PBE0-D3(BJ)//ωB97X-D3(BJ) predicts that the gas-phase ion-pair formation e⁻ + B(CH2tBu)Cl2 → BCl2⁻ + CH2tBu⁺ (rearranged) + e⁻ (remark: not checked against measurements) has a thermochemical reaction threshold ΔE(0 K) of 9.50 eV.
B2GP-PLYP-D3(BJ)//ωB97X-D3(BJ) gives Re(OH)(g) + e⁻ → Re(g) + OH⁻(g) (remark: not checked against measurements; includes a large, rough spin-orbit shift) a thermochemical reaction threshold ΔE(0 K) of 1.82 eV.
PBE0-D3(BJ)//ωB97X-D3(BJ) predicts that the gas-phase dissociative electron attachment e⁻ + 1,4-C6H4F2 → C6H3F2 (SMILES Fc1[c]cc(F)cc1) + H⁻ (parent molecule: 1,4-difluorobenzene) (remark: not checked against measurements) has a thermochemical reaction threshold ΔE(0 K) of 4.19 eV.
ωB97M-V//ωB97X-D3(BJ) gives the Cl-loss channel forming InClBr⁻ in DEA to gaseous InCl₂Br (remark: not checked against measurements) a thermochemical reaction threshold ΔE(0 K) of 0.37 eV.
B2GP-PLYP-D3(BJ)//ωB97X-D3(BJ) predicts that the gas-phase dissociative ionization e⁻ + GeCl3(NEtMe) → GeCl3⁺ + NEtMe + 2 e⁻ (remark: not checked against measurements) has a thermochemical reaction threshold ΔE(0 K) of 11.60 eV.
r²SCAN-D4//ωB97X-D3(BJ) gives the gas-phase dissociative electron attachment e⁻ + SiH3(CH2tBu) → SiH2(CH2tBu) + H⁻ (remark: not checked against measurements) a thermochemical reaction threshold ΔE(0 K) of 3.03 eV.
B2GP-PLYP-D3(BJ)//ωB97X-D3(BJ) predicts that the capture of a free electron by vapor-phase TaF₅(CO) with dissociation to TaF₅⁻ + CO (remark: not checked against measurements) has a thermochemical reaction threshold ΔE(0 K) of -0.66 eV.
CCSD(T)//ωB97X-D3(BJ) gives electron ionization of gaseous Ru(CO)₂(PH₃) with neutral loss of Ru(CO)₂ to leave PH₃⁺ and 2 free electrons (remark: not checked against measurements) a thermochemical reaction threshold ΔE(0 K) of 11.24 eV.
B2GP-PLYP-D3(BJ)//ωB97X-D3(BJ) predicts that the gas-phase dissociative electron attachment e⁻ + GaMe2(SH) → GaMe2 + SH⁻ (remark: not checked against measurements) has a thermochemical reaction threshold ΔE(0 K) of 1.63 eV.
B2GP-PLYP-D3(BJ)//ωB97X-D3(BJ) gives the gas-phase dissociative ionization e⁻ + Al(OiPr)3 → Al(OiPr)2 + OiPr⁺ (rearranged) + 2 e⁻ (remark: not checked against measurements) a thermochemical reaction threshold ΔE(0 K) of 10.63 eV.
r²SCAN-D4//ωB97X-D3(BJ) gives the gas-phase dissociative electron attachment e⁻ + Zr(OMe) → Zr + OCH3⁻ (remark: not checked against measurements; an atom's spin-orbit lowering may be too small) a thermochemical reaction threshold ΔE(0 K) of 3.31 eV.
r²SCAN-D4//ωB97X-D3(BJ) gives the gas-phase dissociative ionization e⁻ + PhSH → Ph + SH⁺ + 2 e⁻ (parent molecule: benzenethiol) (remark: not checked against measurements) a thermochemical reaction threshold ΔE(0 K) of 13.90 eV.
B2GP-PLYP-D3(BJ)//ωB97X-D3(BJ) predicts that the gas-phase dissociative ionization e⁻ + SeMe(vinyl) → Se(vinyl)⁺ (rearranged) + CH3 + 2 e⁻ (remark: not checked against measurements; a ground state's spin is unsure) has a thermochemical reaction threshold ΔE(0 K) of 10.99 eV.
B2GP-PLYP-D3(BJ)//ωB97X-D3(BJ) gives the gas-phase dissociative ionization e⁻ + SiMe3(NMe2) → SiMe2(NMe2) + CH3⁺ + 2 e⁻ (remark: not checked against measurements) a thermochemical reaction threshold ΔE(0 K) of 13.54 eV.
ωB97M-V//ωB97X-D3(BJ) gives the gas-phase dissociative electron attachment e⁻ + SnMe3Ph → SnMe2Ph + CH3⁻ (remark: not checked against measurements) a thermochemical reaction threshold ΔE(0 K) of 2.92 eV.
PBE0-D3(BJ)//ωB97X-D3(BJ) predicts that the gas-phase electron-impact dissociative ionization BaO + e⁻ → O⁺ + Ba + 2e⁻ (remark: not checked against measurements) has a thermochemical reaction threshold ΔE(0 K) of 19.54 eV.